Task: estimate the r²SCAN result for L12 Ni3Cu (111).
Answer: adsorption energy of H2O by r2SCAN -0.47 eV, adsorption energy of NH3 by r2SCAN -0.91 eV and adsorption energy of H2O less that of NH3 by r2SCAN 0.439 eV